PBE+D3(BJ) predicts that a neutral W-on-Mo antisite defect (next to 5 S and 1 Se) in monoclinic WMoS2Se2 (Cm, #8) (24-atom supercell, elemental reference states) has a formation energy of 0.20 eV.
DFT-PBEsol predicts that a neutral vacant Zn site in orthorhombic MgZnSiO4 (Imma, #74) (28-atom supercell, elemental reference states) has a formation energy of 4.82 eV.
DFT (LDA) gives a neutral vacant Zr site (site 1 of 2) in monoclinic Hf2Zr3N5 (C2/m, #12) (30-atom supercell, elemental reference states) (remark: doubtful: it includes the strain energy of another functional's geometry) a formation energy of 3.26 eV.
optB88-vdW predicts that a neutral vacant Sc site in rock salt scandium(III) nitride (Sc-rich limit, 54-atom supercell) (remark: doubtful: it includes the strain energy of another functional's geometry) has a formation energy of 9.53 eV.
DFT-PBE predicts that a neutral vacant Te site (next to 3 As) in trigonal Ge2As2Te5 (P-3m1, #164) (36-atom supercell, elemental reference states) (remark: doubtful: it includes the strain energy of another functional's geometry) has a formation energy of 1.54 eV.
DFT-PBE predicts that a neutral vacant Ta site in monoclinic TaNbO5 (Cm, #8) (28-atom supercell, elemental reference states) has a formation energy of 13.29 eV.
DFT-PBE gives a neutral Ga-on-Al antisite defect in trigonal InGaAlP3 (P3m1, #156) (24-atom supercell, elemental reference states) a formation energy of 0.44 eV.
DFT (LDA) predicts that a neutral Si vacancy (site 4 of 4) in Si4Ge3Sn (P3m1) (32-atom cell, from the pure elements) (remark: doubtful: it includes the strain energy of another functional's geometry) has a formation energy of 2.50 eV.
PET-OMat-S (machine-learned potential) predicts that a neutral Si vacancy in BaSi2 (P6/mmm) (36-atom cell, Ba-rich) has a formation energy of -0.13 eV.
DFT-PBE predicts that a neutral vacant O site (2-fold site) in beta-manganese(II) pyrovanadate (C2/m, #12) (33-atom supercell, elemental reference states) (remark: not the ground state) has a formation energy of 3.94 eV.
DFT-r2SCAN gives a neutral Al vacancy (3-fold site) in ScAl3C3 (P63/mmc) (42-atom cell, from the pure elements) (remark: doubtful: it includes the strain energy of another functional's geometry) a formation energy of 5.90 eV.
SevenNet-l3i5 (machine-learned potential) gives a neutral P-on-As antisite defect (site 4 of 4) in monoclinic Ga4AlPAs4 (Cm, #8) (30-atom supercell, elemental reference states) a formation energy of -0.14 eV.
SevenNet-0+D3(BJ) (machine-learned potential) gives a neutral Al-on-In antisite defect in orthorhombic In2AlGaP3As (Amm2, #38) (32-atom supercell, elemental reference states) a formation energy of -0.76 eV.
DFT-PBEsol gives a neutral vacant vanadium site in hexagonal VNbC2 (P-6m2, #187) (36-atom supercell, elemental reference states) a formation energy of 4.59 eV.
MS2 gives a neutral vacant Ge site in orthorhombic HfGeO4 (hafnium germanate) (Cmmm, #65) (24-atom supercell, elemental reference states) (remark: doubtful: it includes the strain energy of another functional's geometry) a formation energy of 10.02 eV.
r²SCAN+D3(BJ) gives a neutral vacant Ge site in tetragonal copper cadmium germanium selenide (32-atom supercell, elemental reference states) (remark: doubtful: it includes the strain energy of another functional's geometry) a formation energy of 2.89 eV.